Calculations on CaPb2Sb2 (P-3m1) with PBEsol yield a mass per unit volume of 7.033 g/cm3, a mean NN distance of 3.186 angstrom, an a of 5.280 angstrom, a cell length c of 6.827 angstrom and an avg. NN distance at the Pb site (4 neighbors) of 3.144 angstrom. With PBEsol, we obtain for Co2InP (P2_1, no. 4) a mass per unit volume of 8.109 g/cm3, a mean NN distance of 2.233 angstrom, an a of 4.520 angstrom, a lattice constant b of 4.514 angstrom, a cell length c of 5.296 angstrom and an angle between the a and c axes of the conventional cell of 92.15 degrees. With PBE, we obtain for TaTi3Si2Ge2 (Pmmm, no. 47) (-1.5% biaxial strain in the (100) plane) an a of 3.707 angstrom, a lattice constant b of 4.510 angstrom, a cell length c of 7.427 angstrom, a mass per unit volume of 7.034 g/cm3, a mean NN distance of 2.615 angstrom and a shortest Ta–X distance (X in the first shell) of 2.656 angstrom. With SevenNet-l3i5 (machine-learned potential), we obtain for Ag2TaNbO6 (C2) a formation enthalpy of -1.87 eV atom⁻¹. With PBE0, we obtain for Sc5Al3N8 (R-3m) a calculated VBM–CBM gap of 2.17 eV. Calculations on C54 TiSi2 (Fddd) (at 7.5 GPa) with PBE yield a mean density of states in a window of roughly ±0.2 eV centred on EF of 0.357 states/eV per atom. With PW91, we obtain for PbF2 (Fm-3m) a mean clamped-ion dielectric constant of 3.223, an isotropically averaged refractive index n(λ → ∞) of 1.795 and a Δn (ne − no) of 0.000. When it is measured, the electronic permittivity is 2.9 (fluorite, approximate value) and the refractive index is 1.767 (CaF2 type, at 589 nm). With PBE, we obtain for Sc2Zn2CP2 (P-6m2, no. 187) (-1.2% biaxial strain in the (0001) plane) a lattice strain perpendicular to the (0001) planes of 0.346 %.